Calculated properties

compound  space group  method  result
monoclinic TaAuSe  No. 12  r²SCAN+rVV10  density 13.25 g/cm³; energy above competing phases 69 meV/atom; cohesive energy 5.41 eV/atom; states at Fermi level 0.40 per eV per atom
trigonal GaAgPo$_{2}$  No. 156  r²SCAN+rVV10  shear modulus 6 GPa; Young's modulus 18 GPa